Simulation summary

formula & symmetry & method & result \\
\hline
In2SbTe & P4/mmm & the Boltzmann equation for a metal (on r²SCAN's electron-phonon coupling, with PBEsol's spin-orbit correction) & electron λ_mfp (300 K, r2SCAN, any SOC correction applied) 8.5 nm; phonon contribution to the electrical resistivity at 300 K at the r2SCAN level, with any spin-orbit coupling (SOC) correction included 22.42 μΩ·cm; line resistivity at 8 nm linewidth and 300 K (square cross-section, r2SCAN with any spin-orbit coupling correction) 30.1 μΩ·cm; electron transport relaxation time τ_tr at 300 K (Drude model, r2SCAN, incl. any SOC correction) 6.5 fs; r2SCAN electrical resistivity anisotropy ratio (max/min, including any SOC correction) 1.06; phonon-limited resistivity at 300 K along the most conductive direction (r2SCAN, with any spin-orbit correction) 21.57 μΩ·cm \\
CuHfGe2 & P4/nmm & the Boltzmann equation for a metal (on r²SCAN's electron-phonon coupling, with PBEsol's spin-orbit correction) & electron λ_mfp (300 K, r2SCAN, any SOC correction applied) 7.0 nm; resistivity due to electron-phonon scattering at 300 K 22.03 μΩ·cm; line resistivity at 8 nm linewidth and 300 K (square cross-section, r2SCAN with any spin-orbit coupling correction) 34.3 μΩ·cm; electron transport relaxation time τ_tr at 300 K (Drude model, r2SCAN, incl. any SOC correction) 9.6 fs; r2SCAN electrical resistivity anisotropy ratio (max/min, including any SOC correction) 2.04; phonon-limited resistivity at 300 K along the most conductive direction (r2SCAN, with any spin-orbit correction) 18.29 μΩ·cm \\
TmLa2Si2 & P4/mbm & phonons alone in r²SCAN, at 300 K & electron λ_mfp (300 K, r2SCAN, any SOC correction applied) 2.2 nm; resistivity due to electron-phonon scattering at 300 K 128.27 μΩ·cm \\
AlCuNb & Amm2 & phonons alone in r²SCAN, at 300 K & electron λ_mfp (300 K, r2SCAN, any SOC correction applied) 5.4 nm; phonon contribution to the electrical resistivity at 300 K at the r2SCAN level, with any spin-orbit coupling (SOC) correction included 60.03 μΩ·cm \\
Ti8C5 & R-3m & phonons alone in r²SCAN, at 300 K & electron λ_mfp (300 K, r2SCAN, any SOC correction applied) 9.5 nm; phonon contribution to the electrical resistivity at 300 K at the r2SCAN level, with any spin-orbit coupling (SOC) correction included 43.49 μΩ·cm \\
InNi2Sc & Fm-3m & phonons alone in r²SCAN, at 300 K & electron λ_mfp (300 K, r2SCAN, any SOC correction applied) 7.0 nm; resistivity due to electron-phonon scattering at 300 K 14.39 μΩ·cm \\
SrCu2Si2 & I4/mmm & phonons alone in r²SCAN, at 300 K & electron λ_mfp (300 K, r2SCAN, any SOC correction applied) 12.7 nm; resistivity due to electron-phonon scattering at 300 K 10.07 μΩ·cm \\
Cd3Cu2Y4 & P2/m & phonons alone in r²SCAN, at 300 K & electron λ_mfp (300 K, r2SCAN, any SOC correction applied) 3.6 nm; phonon contribution to the electrical resistivity at 300 K at the r2SCAN level, with any spin-orbit coupling (SOC) correction included 53.48 μΩ·cm \\